formula, system, theory, remark, Bader charge of O (ground state) [e], "Bader charge of O (with the core hole, counting its charge) [e]", adsorbate's gain of Bader electrons with the core hole (which overstates the charge transfer)
"dried amorphous SiO2, with strained, exposed Si and 1.4 free OH per nm²", "O atom (bonded to C, and to Si of the surface) of intact adsorbed benzaldehyde, coverage 0.69 per nm²", r2SCAN on r2SCAN+rVV10 geometries, "one small patch, and a learned potential made the glass; the surface is metastable, as it has a lower form; at best metastable, as a reacted form is lower", -1.28, -0.77, 0.16